Computed values

fluorite-type CoSi2 [Fm-3m], neutral Si-on-Co antisite, 24-atom cell, Si-rich / PET-MAD-S 1.6 (machine-learned potential) / formation energy E_f 1.4 eV
rock-salt TiN [Fm-3m], neutral Ti vacancy, 32-atom cell, N-rich / PET-MAD-S 1.6 (machine-learned potential) / formation energy E_f -0.7 eV
Ge₅SiN₈ [R3̄m], V(N)⁰ (next to 3 Ge and 1 Si), 28-atom supercell, referenced to the pure elements / PET-MAD-S 1.6 (machine-learned potential) / formation energy E_f 2.3 eV
face-centered cubic hafnium metal, V(Hf)⁰, 27-atom supercell, referenced to the pure elements / DFT (r2SCAN) (remark: doubtful: it includes the strain energy of another functional's geometry) / formation energy E_f 2.3 eV [expt.: Hf (α (hcp), P63/mmc): vacancy formation energy = 2.45 eV]
Mg₂Cd₃O₅ [C2/m], V(Mg)⁰, 30-atom supercell, referenced to the pure elements / DFT (PBE) / formation energy E_f 6.9 eV
TiIrO₄ [Cmmm], V(O)⁰ (next to 2 Ir and 1 Ti), 24-atom supercell, referenced to the pure elements / r²SCAN+rVV10 (remark: doubtful: it includes the strain energy of another functional's geometry) / formation energy E_f 4.0 eV
CaCu₅ [P6/mmm], V(Ca)⁰, supercell of 36 atoms, under copper-rich conditions / DFT (r2SCAN) (remark: doubtful: it includes the strain energy of another functional's geometry) / formation energy E_f 2.1 eV
rutile-type ruthenium oxide, Cᵢ⁰, supercell of 24 atoms, under ruthenium-rich conditions / PET-MAD-S 1.6 (machine-learned potential) / formation energy E_f 2.8 eV
NiCuAl₂ [P4/mmm], Cu(Ni)⁰, 32-atom supercell, referenced to the pure elements / MACE-MPA-0 (machine-learned potential) / formation energy E_f 1.0 eV
WMoS₂Se₂ [P1], S(Se)⁰ (site 4 of 4), 24-atom supercell, referenced to the pure elements / DFT (LDA) (remark: doubtful: it includes the strain energy of another functional's geometry) / formation energy E_f -0.5 eV
W3MoS4Te4 [Pm], neutral S vacancy (site 4 of 4), 24-atom cell, from the pure elements / PBE+D3(BJ) / formation energy E_f 3.6 eV
Ca3Ag3AsP2 [P3], neutral P vacancy (next to 6 Ag and 3 Ca), 27-atom cell, from the pure elements / DFT (PBEsol) / formation energy E_f 2.2 eV
ZrTiPt₂Sn₂ [R3m], Pt(Zr)⁰, 24-atom supercell, referenced to the pure elements / MACE-MPA-0 (machine-learned potential) / formation energy E_f 2.8 eV
Li₃As (trilithium arsenide) [P6/mmm], V(As)⁰, supercell of 32 atoms, under arsenic-rich conditions / MACE-MPA-0+D3(BJ) (machine-learned potential) / formation energy E_f 3.5 eV
TaGe₂ (tantalum digermanide) [P3₂12], V(Ge)⁰, supercell of 27 atoms, under germanium-rich conditions / DFT (PBE) (remark: doubtful: it includes the strain energy of another functional's geometry) / formation energy E_f 0.9 eV
Mg₃PdCu₈ [P4̄m2], V(Cu)⁰ (6-fold site), 24-atom supercell, referenced to the pure elements / PET-OMat-S (machine-learned potential) / formation energy E_f 0.9 eV